DFT results

HLE17 run on AgBaSbSe3 (space group P21/m) finished: electron band mass = 0.35 m_e
AM05 run on Bi2Mg2Ba (101) (space group I4/mmm), 17.6 Å slab finished: ionisation energy = 4.05 eV
HSE06+BSE run on MgCaTe2O8 (space group P-3m1) finished: binding energy E_b of the lowest-energy direct exciton = 1.487 eV, energy of the first bright exciton = 3.178 eV
r²SCAN-L run on Ca5Pd2 (space group C2/c) finished: near-Fermi-level density of states (DOS, window half-width ≈ 0.4 eV) = 0.606 states/eV per atom
r2SCAN meta-GGA run on NiV3 (space group Pm-3n) finished: near-Fermi-level density of states (DOS, window half-width ≈ 0.4 eV) = 1.281 states/eV per atom
DFT (PBEsol) run on HfCu2S3 (space group P21/m) finished: cell volume per atom = 18.4 A^3/atom
HSE06 hybrid DFT run on Y4AlS3 (space group Cmmm), Cd substituting for Al, 1 in 4 finished: energy of substitution = 0.55 eV
DD-r²SCANH run on Ga3BP4 (space group Amm2) finished: theoretical largest spacing between adjacent energy levels near the Fermi level = 1.627 eV, theoretical HOMO-LUMO energy gap ΔE_HL = 1.627 eV
PET-OMat-S (machine-learned potential) run on Pd4IrMg5 (space group P4/mmm), Ir-site Ni, on 1 of 4 sublattice sites finished: energy of substitution = 0.28 eV
r²SCAN+D3(BJ)-ATM run on ordered Mg0.5Cd0.5Se0.75Te0.25 (11-20) (space group R3m), 10.8 Å slab finished: electron affinity χ = 3.73 eV
DFT (PBEsol) run on Sn4GaAu5 (space group P1) finished: near-Fermi-level density of states (DOS, window half-width ≈ 0.4 eV) = 0.387 states/eV per atom
optB88-vdW run on PdIrLa2 (010) (space group Amm2), 3.9 Å slab finished: electron work function = 1.74 eV
MACE-MPA-0+D3(BJ) (machine-learned potential) run on MgCs2BrCl3 (space group Immm) finished: heat of formation = -2.13 eV per atom
PBEsol+D3(BJ) run on AuCsSe3 (space group C2/c) (remark: doubtful: it includes the strain energy of another functional's geometry) finished: heat of formation = -0.35 eV per atom
HSE06 hybrid DFT run on TiNb5 (space group Cmmm), (100) surface, 6.9 Å film finished: electron work function = 4.73 eV
DFT (PBEsol) run on CoOsF6 (space group R-3) finished: theoretical band-gap energy = 0.00 eV
HSE06 hybrid DFT run on ordered Mg0.5Cd0.5S0.5Se0.5 (11-20) (space group P3m1), 6.3 Å slab finished: electron affinity χ = 3.37 eV
MACE-MPA-0 (machine-learned potential) run on AlGa3NP3 (space group Pmm2), Al-site In, on 1 of 4 sublattice sites finished: energy of substitution = 1.26 eV
r2SCAN meta-GGA run on ordered VTa0.5Nb0.5O4 (space group Immm) finished: net magnetic moment μ = 0.33 Bohr magnetons per atom
r2SCAN meta-GGA run on PdTl2Br4 (space group P4/mmm), neutral Br antisite on the Pd site, supercell of 28 atoms finished: mean outward NN displacement Δr around the defect = 0.488 Å, maximum atomic displacement in the host lattice = 0.889 Å
r2SCAN meta-GGA run on MoTiHf2N2 (010) (space group Amm2), 7.5 Å slab finished: near-Fermi-level density of states (DOS, window half-width ≈ 0.2 eV) = 0.641 states/eV per atom
r²SCAN+D4 run on ZnAg2Ca3 (space group Cmmm), neutral H in an interstitial position, supercell of 24 atoms finished: near-Fermi-level density of states (DOS, window half-width ≈ 0.4 eV) = 0.619 states/eV per atom
DFT-LDA run on WV2Si5Ge (space group C2) finished: near-Fermi-level density of states (DOS, window half-width ≈ 0.4 eV) = 0.416 states/eV per atom
PET-MAD-S 1.6 (machine-learned potential) run on BiTl5Te4 (space group C2/m) (remark: without LO-TO splitting) finished: maximum zone-center phonon frequency (no LO-TO splitting) = 104 1/cm
HSE06 hybrid DFT run on InGa4As5 (space group I-4m2), S substituting for As (site 2 of 3), 1 in 15 finished: theoretical largest spacing between adjacent energy levels near the Fermi level = 0.793 eV, theoretical HOMO-LUMO energy gap ΔE_HL = 0.000 eV; vs expt.: Ga0.8In0.2As (alloy, F-43m): band gap 1.13 eV (film, 300 K, direct; epitaxial single crystal on (100) GaAs, n = 1e17-1e18 cm-3, electroreflectance)
DFT-LDA run on PtNiAgAl3 (space group P3m1) (remark: doubtful) finished: near-Fermi-level density of states (DOS, window half-width ≈ 0.2 eV) = 0.377 states/eV per atom
r²SCAN+D3(BJ)+SOC run on L12 ScIr3 (space group Pm-3m), Hf substituting for Sc, 1 in 8 finished: near-Fermi-level density of states (DOS, window half-width ≈ 0.4 eV) = 0.865 states/eV per atom
r2SCAN meta-GGA run on TaMg2N3 (space group C2/m) finished: cell parameter a = 5.350 Å, lattice parameter b = 9.251 Å, cell length c = 5.351 Å, ρ_calc = 7.232 g/cm^3, mean distance to the closest neighbouring atom = 2.127 Å, β (conventional cell) = 109.6 °
MACE-MPA-0 (machine-learned potential) run on OsInO4 (space group P21/c) finished: heat of formation = -1.36 eV per atom
vdW-DF-cx run on Ir2Hf2Ca (space group I4/mmm) finished: near-Fermi-level density of states (DOS, window half-width ≈ 0.2 eV) = 0.653 states/eV per atom
PET-OMAD-S (machine-learned potential) run on Sn3Sb2As (space group I4/mmm), (100) surface, 8.5 Å film finished: surface energy per unit area = 0.40 J/m^2
HSE06 hybrid DFT run on Sn2ZnO3 (space group Pmn21) finished: strong-absorption onset (α = 10 μm⁻¹) = 2.555 eV, reflectivity at 589 nm = 19.29 %, index of refraction n for 589 nm light = 2.567, 589 nm extinction coefficient = 0.004, index of refraction n for 193 nm light = 1.496, 193 nm extinction coefficient = 0.802